We ran r²SCAN on Ti3B3N (Cmcm, no. 63) and found that its magnetization M is 0.00 μ_B/atom.